hydrogenated amorphous carbon (a-C:H) with 36% H was studied in r2SCAN on r2SCAN+rVV10 cells (remark: the glass is a bond-switching model), where its static dielectric constant equals 3.82 and its electronic dielectric constant equals 3.73.